Calculated properties

According to LDA, a neutral Zr interstitial in Zr4SnS8 [R-3m] (26-atom cell, from the pure elements) (remark: doubtful: it includes the strain energy of another functional's geometry) has an E_f of -1.41 eV. At the PET-OMat-S (machine-learned potential) level, the neutral Cd vacancy (VCd) in monoclinic AgCdKS2 [P2/c] (supercell size: 30 atoms, reference: pure elements) shows an E_f of 2.47 eV. At the SevenNet-0 (machine-learned potential) level, a neutral H interstitial in Ti3Mo2Pt [P4/mmm] (24-atom cell, from the pure elements) shows an E_f of -0.39 eV. According to r2SCAN+SOC, a neutral Ca vacancy (10-fold site) in SrCa3Rh [P-1] (30-atom cell, from the pure elements) (remark: doubtful: it includes the strain energy of another functional's geometry) has an E_f of 1.63 eV.